First-principles data

Compound; Case; Theory; Remark; Energy of the equally strained crystal that it was cut from relative to the bulk monoclinic (P21/c) phase without strain [meV per cation]
a free-standing (101) film of 8 cation layers cut from polar orthorhombic (Pca21) HfO2; polar axis c, at +1.5% biaxial strain, bare; r2SCAN on r2SCAN+rVV10 geometries; not checked against measurements; 74.1